Task: estimate the one-shot HSE06 on r2SCAN+rVV10 orbitals and geometries result for an antipolar Pbca HfO2 (100) slab in vacuum (6 cation layers) (indexed on a 10.0 × 5.2 × 5.0 Å cell, with 2 HF taken up on each face per 26 Å² cell) (remark: not checked against measurements; sensitive to the arrangement of H; the k-mesh can miss a band edge).
Answer: χ (bulk CBM, two-surface average) 2.69 eV

Task: estimate the HSE06 on r2SCAN+rVV10 geometries result for a freestanding Hf0.5Zr0.5O2 membrane with (110) faces and 6 cation layers, derived from the tetragonal P42/nmc polymorph (indexed on a 3.6 × 3.6 × 5.2 Å cell, Hf and Zr in alternate planes, with 2 NH3 taken up on each face per 26 Å² cell) (remark: not checked against measurements; it may have no barrier to the lower form; sensitive to the arrangement of H; only metastable; the k-mesh can miss a band edge).
Answer: χ (bulk CBM, two-surface average) 0.29 eV

Q: What does one-shot HSE06 on r2SCAN+rVV10 orbitals and geometries give for I41/amd TiO2 (anatase) as a freestanding (101) slab 4 cation layers thick (at -2% biaxial strain, bare) (remark: not checked against measurements; one-shot gaps come out too wide in this compound; the k-mesh can miss a band edge)?
A: The EA (average of both surfaces) is 4.03 eV and the calculated bandgap (counting any surface states) is 4.4 eV.

Q: What does r2SCAN+rVV10 give for a polar o-phase (Pca21) ZrO2 (100) film with 6 layers of metal ions and vacuum on both sides (polar axis c, with 2 H2O taken up on each face per 26 Å² cell) (remark: not checked against measurements; sensitive to the arrangement of H; the k-mesh can miss a band edge)?
A: The χ (bulk CBM, two-surface average) is 1.91 eV.

Task: estimate the r2SCAN+rVV10 result for a freestanding (210)-oriented film of rocksalt MgO (Fm-3m, 16 cation layers thick) (2×1 cell, with 2 HF taken up on each face per 39 Å² cell) (remark: not checked against measurements; sensitive to the arrangement of H; the k-mesh can miss a band edge).
Answer: χ (bulk CBM, two-surface average) 0.64 eV